Computed values

Compound  System  Method  Remark  Result
hydrogen-terminated Si(110) surface  band of the Si-H stretch of SiH bonded to Ge and two Si (one mode per cell) at the reacting site after the step H* + H* → H2(g) (at two bonded surface atoms (Si-H and Ge-H)), A<sub>cell</sub> = 1.3 nm²  rev-vdW-DF2  not checked against measurements; the product may have lower forms  per-cell infrared absorption intensity for light polarized normal to the surface 10 km/mol
amorphous oxide with a metal composition of In:Ga:Zn = 10:1:1  In atom (bonded to 5 O; 2.42 Å from the defect) at an O vacancy (charge +2; the missing O was bonded to 4 In; nearest metals In at 2.3 Å, In at 2.4 Å, In at 2.4 Å, In at 2.8 Å and In at 3.4 Å)  r2SCAN  not checked against measurements; a learned potential made the glass; without the cell's charged background, about 0.2 eV higher per unit of positive charge; with the core hole its sign may differ  initial-state In 1s binding energy relative to the average for indium in the defect-free film 0.42 eV; ΔE<sub>B</sub>(In 1s, initial state) with respect to the same site in the defect-free cell 0.33 eV